Computed values

Ti2O3 in Im-3m; r2SCAN meta-GGA; calculated energy band gap 0.0 eV; vs expt.: Ti2O3 (R-3c): band gap 0.1 eV
InNb2SnV4(1 0 0) slab in P4/mmm, No. 123; GGA-PBEsol; surface formation energy 2.0 J/m^2
La2SbSe in R-3m, No. 166; r2SCAN meta-GGA; heat of formation -1.9 eV per atom
B3Zr7 in R-3m, No. 166; r2SCAN meta-GGA; magnetic moment 0.0 μB per atom
Au2IrO3 in Pmn21; r2SCAN meta-GGA; mean atomic volume 14 Å^3/atom
Te4TiZn2 in Cm, No. 8; r2SCAN+rVV10; heat of formation -0.6 eV per atom
Al2Cr3Ge(01-11) slab in P-3m1, No. 164; r2SCAN meta-GGA; vacuum work function 4.2 eV
CuFeO3Sr in Cmce, No. 64; r2SCAN+U; highest magnetic moment on any atom 3.66 μB; net magnetization 0.00 T; magnetic energy difference ΔE = E_other − EFM (lowest-energy other order) -108.3 meV per magnetic atom
Sr2Mo2O5 in C2/c; r2SCAN meta-GGA; calculated Eg^dir 0.53 eV
AuLaRhZn in Pmma, No. 51; r2SCAN+rVV10; bulk modulus K 99 GPa
CoNi5Ga3GeAs2 in Pmn21; r2SCAN meta-GGA; mean atomic volume 13 Å^3/atom
MgRu3YZn in R3m, No. 160; r2SCAN meta-GGA (remark: the magnetic order is undecided); highest magnetic moment on any atom 0.69 μB; net magnetization 0.22 T; magnitude of the spin polarisation P at the Fermi energy 31 %; magnetic energy difference ΔE = E_other − EFM (lowest-energy other order) 1 meV per magnetic atom
Mg3InN3 in P42/nmc; r2SCAN meta-GGA; magnetic moment 0.0 μB per atom
Co12H7Rh13 in R-3m, No. 166, double counting: fixed, bands: r2scan, kelvin: 600; r2SCAN+DMFT at 600 K with a fixed double counting, paramagnetic; DMFT-calculated electronic gap of the paramagnet 0.0 eV; maximum persistent local magnetic moment along one axis in the paramagnetic state (DMFT) 0.77 μB; largest DMFT instantaneous on-site magnetic moment (z component) 1.63 μB
Mo13Re3S32Ti4 in R3m, No. 160; r2SCAN meta-GGA; density 5.30 g/cm3; decomposition energy (negative if stable) 103 meV atom⁻¹; cohesive energy per atom 4.97 eV per atom
Bi9Co2La9 in I4/mmm, No. 139; r2SCAN meta-GGA (remark: the magnetic order is undecided); highest magnetic moment on any atom 1.74 μB; net magnetization 0.00 T; magnitude of the spin polarisation P at the Fermi energy 0.00 %; magnetic energy difference ΔE = E_other − EFM (lowest-energy other order) -2 meV per magnetic atom